Simulation summary

When copper germanide (space group Pm-3m) is calculated with HSE06, the calculated bandgap energy is 0.0 eV.
When rubidium aluminate (space group I-42d) is calculated with GW (G₀W₀@HSE06), the calculated bandgap energy is 6.9 eV.
When Al4SiC4 (space group P6_3mc) (+3% uniaxial deformation along [1-100], cell otherwise fixed) is calculated with MS2, the E(ε) − E(0) is 11.00 meV/atom and the tension-positive uniaxial stress is 10.36 GPa.
When PdNiP (palladium nickel phosphide) (space group P-62m) (fixed FeNiP cell) is calculated with SCAN+rVV10, the D(E) averaged from about 0.2 eV below to about 0.2 eV above EF is 0.463 states/eV per atom.